Computed values

## diamond (carbon), Li interstitial, charge state q = 0, spin S = 1/2, defect density 1×10²⁰ cm⁻³
r2SCAN + T-matrix and Boltzmann transport results
remark: this method missed its lab check; leaves out scattering by the defect's spin or reorientation
phonon thermal conductivity degradation (T = 300 K): 58 %
Δ(1/κ) at 300 K: 0.58 m K/kW